Computed values

formula, case, method, remark, result
amorphous InGaZnO4 of low density (5.53 g/cm³), "O atom (bonded to 1 In, 1 Ga and 2 Zn; 2.95 Å from the defect) at an O vacancy holding two H (charge +2; as one H on metal and a hydroxyl; the missing O was bonded to 4 In; nearest metals In at 2.3 Å, In at 2.3 Å, In at 2.3 Å, In at 2.6 Å and Ga at 3.6 Å)", r2SCAN meta-GGA, such values missed their lab check; a learned potential made the glass, ¹⁷O quadrupolar coupling constant C_Q 3.95 MHz; electric-field-gradient (EFG) asymmetry η 0.26
amorphous In-Ga-Zn-O (In:Ga:Zn = 1:3:6), "O atom (bonded to 2 Ga and 1 Zn at 1.86 to 1.98 Å), quenched, defect-free, sample ID 4", HSE06 on r²SCAN geometries, such values missed their lab check; a learned potential made the glass, ¹⁷O quadrupolar coupling constant C_Q 5.10 MHz
In-Ga-O in the amorphous phase (In:Ga at. ratio 3:1), "O atom (bonded to 4 In; 3.46 Å from the defect) at interstitial H (charge +1; as a hydroxyl; nearest metals In at 2.6 Å, In at 2.6 Å, Ga at 2.8 Å, In at 2.8 Å and In at 3.2 Å)", r2SCAN meta-GGA, such values missed their lab check; a learned potential made the glass; includes a lasting rearrangement of the glass, ¹⁷O quadrupolar coupling constant C_Q 1.91 MHz; electric-field-gradient (EFG) asymmetry η 0.24
amorphous In-Ga oxide (In:Ga = 2:1), "O atom (bonded to 2 In and 2 Ga at 2.00 to 2.17 Å), defect-free, quenched sample 2", LAK on r²SCAN geometries, such values missed their lab check; a learned potential made the glass, ¹⁷O quadrupolar coupling constant C_Q 2.43 MHz
In-Zn-O in the amorphous phase (In:Zn at. ratio 1:1), "O atom (bonded to 1 In and 3 Zn at 1.98 to 2.15 Å), quenched, defect-free, sample ID 2", r2SCAN meta-GGA, such values missed their lab check; a learned potential made the glass, ¹⁷O quadrupolar coupling constant C_Q 1.95 MHz; electric-field-gradient (EFG) asymmetry η 0.70
amorphous In-Ga-Zn-O (In:Ga:Zn = 3:1:2), "O atom (neighbours In at 2.07 Å (which has 5 O), In at 2.08 Å (4 O), In at 2.19 Å (6 O); 2.3 Å from the defect) at an O vacancy holding one H (charge +1; as H on metal; the missing O was bonded to 2 In and 1 Ga; nearest metals Ga at 1.8 Å, In at 2.2 Å, In at 2.4 Å, Ga at 3.4 Å and Zn at 3.5 Å)", LAK on r²SCAN geometries, such values missed their lab check; a learned potential made the glass, ¹⁷O quadrupolar coupling constant C_Q 4.61 MHz; electric-field-gradient (EFG) asymmetry η 0.31
amorphous In-Ga-Zn-O (In:Ga:Zn = 5:1:6), "O atom (bonded to 3 In and 1 Zn; 3.53 Å from the defect) at interstitial H (charge -1; as a hydroxyl; nearest metals In at 2.2 Å, Zn at 2.4 Å, Zn at 2.5 Å, In at 2.5 Å and In at 2.9 Å)", r2SCAN meta-GGA, "such values missed their lab check; a learned potential made the glass; metals trap two of the electrons, and in HSE06 such forms are almost never as stable as charge +1; includes a lasting rearrangement of the glass", ¹⁷O quadrupolar coupling constant C_Q 3.20 MHz; electric-field-gradient (EFG) asymmetry η 0.89
amorphous In-Ga-Zn oxide (In:Ga:Zn = 1:1:2), "O atom (bonded to 2 In and 2 Zn; 3.88 Å from the defect) at interstitial H (charge +1; as a hydroxyl; nearest metals Zn at 2.3 Å, Ga at 2.4 Å, Ga at 2.7 Å, Zn at 2.9 Å and Zn at 3.1 Å)", LAK on r²SCAN geometries, such values missed their lab check; a learned potential made the glass; includes a lasting rearrangement of the glass, ¹⁷O quadrupolar coupling constant C_Q -1.63 MHz